PET-MAD-S 1.6 (machine-learned potential) predicts that nitrogen incorporated on the carbon sublattice (N$_{C}$) (next to 5 Hf and 1 Ti) in Hf$_2$TiC$_3$ (hafnium titanium carbide) (I4/mmm, #139) (1 of 15 replaced) has a substitution energy of -2.38 eV. GGA-PBEsol gives tungsten incorporated on the zirconium sublattice (W$_{Zr}$) in ZrHfCN (R3m, #160) (with 25% tungsten) a density of states within about 0.4 eV of the Fermi level of 0.276 states/eV per atom. GGA-PBE gives a neutral Bi vacancy in Ti4GaC2Bi (P-6m2) (32-atom cell, from the pure elements) (remark: doubtful) a formation energy of -0.72 eV. PET-OMat-S (machine-learned potential) predicts that Zn substituting for Al in LaAlO3 (Imma) (1 in 8) has a substitution energy of 5.42 eV.